Computed values

r²SCAN predicts that HfMoSe5 in I4mm (at 3 GPa) has a density of electronic states g(E) within roughly 0.2 eV on either side of the Fermi level of 0.569 states/eV per atom.